{"formula": "TiVRuSn (110) surface", "sg": "F-43m", "case": "6.7 Å film", "xc": "r2SCAN+D3(BJ)", "workfunction [eV]": 4.32}
{"formula": "tantalum(IV) selenide (TaSe2)", "case": "neutral selenium-on-tantalum antisite defect in a sheet, 36-atom cell", "xc": "GGA-PBEsol", "workfunction [eV]": 5.37}
{"formula": "AgCd2InS4", "sg": "I-42m", "case": "indium-site titanium, 1 in 5", "xc": "GGA-PBEsol", "remark": "doubtful: the moment doesn't fit the electron count, so bands are partly filled on this k-mesh", "total magnetic moment per cell [μB]": 0.750, "largest local magnetic moment (spin contribution) [μB]": 0.561}
{"formula": "Nb2Pt2S4TeSe3", "sg": "P1", "xc": "rev-vdW-DF2", "remark": "doubtful: it relaxed to a cell whose proportions differ from the given one's by over 8%", "near-Fermi-level density of states (DOS, window half-width ≈ 0.4 eV) [states/eV per atom]": 0.496, "NbPtS2Se2–NbPtS2Te2 mixing energy (Cm endmembers as reference) [meV atom⁻¹]": -7.345}